First-principles data

Task: estimate the DFT-r2SCAN result for trigonal AlInNSb [#156] (remark: without LO-TO splitting).
Answer: highest Γ-point phonon frequency 679 1/cm

Q: What does DFT-PBEsol give for Ca4CCl4 [I4/mmm]?
A: The average volume per atom is 21.1 A^3/atom.

Q: What does DFT-PBE give for monoclinic ClIn5S5 [#11] ((001) plane strained biaxially by +1.5%)?
A: The largest S–ligand distance in the first coordination shell is 2.740 Å and the out-of-plane strain ε⊥ for the (001) orientation is -1.774 %.

Task: estimate the DFT-PBEsol result for ilmenite-type MnNiO3 [#148] (remark: doubtful).
Answer: harmonic mean of the directional hole effective masses 1.381 m₀

Task: estimate the AM05 result for rhombohedral germanium triphosphide (GeP3) [#166] (external pressure of 2 GPa).
Answer: theoretical energy band gap 0.00 eV

Q: What does DFT-PBEsol give for trigonal CdMgSe10Zn8 [#156] ((10-10) plane strained biaxially by +3%)?
A: The theoretical lowest direct band-gap energy E_dir is 0.633 eV.

Q: What does DFT-PBEsol give for monoclinic GaInN3Sc [#8] ((100) plane strained biaxially by -0.8%)?
A: The elastic strain energy is 1.542 meV per atom and the average in-plane stress (σxx + σyy)/2 (tensile > 0) is -2.017 GPa.

Q: What does PBE+D3(BJ) give for trigonal Re2S7TeV2 [#156]?
A: The D(E) averaged from about 0.4 eV below to about 0.4 eV above EF is 0.656 states/eV per atom, the spin polarisation near the Fermi level is -3.24 % and the largest on-site spin moment is 0.596 μ_B.

Task: estimate the mBJ result for tetragonal AlGa2Lu2N5 [#107].
Answer: theoretical energy band gap 2.01 eV

Task: estimate the DFT-PBEsol result for orthorhombic NbSi4TaZr2 [#47].
Answer: D(E) averaged from about 0.2 eV below to about 0.2 eV above EF 0.449 states/eV per atom

Task: estimate the DFT-PBEsol result for rhombohedral BiO6ScTi2 [#146].
Answer: average volume per atom 11.4 A^3/atom

Task: estimate the DFT (LDA) result for tetragonal hafnium oxide (HfO2) [#137] (remark: doubtful).
Answer: static dielectric constant 45.4
In the lab, HfO2 (phase not stated) shows a static permittivity of 25 (bulk value).

Q: What does DFT-PBEsol give for AgNaF2 [R-3m] (remark: without LO-TO splitting)?
A: The highest Γ-point phonon frequency is 318 1/cm.

Task: estimate the DFT-PBE result for orthorhombic CuOSY [#25] (external pressure of 15 GPa).
Answer: average volume per atom 15.3 A^3/atom

Q: What does DFT-r2SCAN give for trigonal Cd3Hg3SeTe5 [#156] (fixed Hg3Zn3SeTe5 cell)?
A: The theoretical energy band gap is 0.34 eV.

Q: What does MACE-MPA-0+D3(BJ) (machine-learned potential) give for Cd3Zn3SSe5 [P3m1]?
A: The compression modulus is 56 GPa.

Q: What does DFT-PBE give for monoclinic AlBi3Ga3P [#8]?
A: The ΔEf is -0.04 eV per atom.

Task: estimate the DFT (LDA) result for cubic BiO6Sn2Ta [#225].
Answer: mass per unit volume 8.119 g/cm³, avg. NN distance rNN 2.182 Å, lattice constant a 8.396 Å and ⟨dNN⟩ (Sn site, 12-fold coordination) 2.972 Å

Task: estimate the DFT-r2SCAN result for trigonal HfO8Si2Sn [#143] (external pressure of 4 GPa).
Answer: lattice constant a 5.083 Å, lattice parameter c 9.703 Å, mass per unit volume 3.682 g/cm³, avg. NN distance rNN 1.731 Å and ⟨dNN⟩ (Hf site, 4-fold coordination) 1.920 Å

Q: What does DFT-r2SCAN give for TaNb2Ru9 [Cmmm] (+0.8% biaxial strain in the (100) plane)?
A: The average volume per atom is 14.7 A^3/atom.

Q: What does DFT-PBE give for rhombohedral Cd4Mg3SeTe6 [#160]?
A: The ΔEf is -0.65 eV per atom.

Q: What does DFT-r2SCAN give for orthorhombic CuSScTe [#25] (uniaxially strained by -2% along [001])?
A: The average volume per atom is 21.5 A^3/atom.

Task: estimate the DFT-r2SCAN result for trigonal CdMgS4Zn2 [#156].
Answer: harmonic mean of the directional hole effective masses 0.578 m₀

Q: What does EAM (force field) give for rhombohedral Al2CuNi [#160] (remark: doubtful: it relaxed to a cell whose proportions differ from the given one's by over 8%)?
A: The Hill-averaged shear modulus GH is 29.86 GPa, the Hill-averaged Young's modulus is 79.77 GPa, the elastic stiffness coefficient c11 is 120.4 GPa, the elastic stiffness coefficient c12 is 57.92 GPa, the elastic stiffness coefficient c13 is 56.14 GPa and the elastic stiffness coefficient c33 is 150.0 GPa.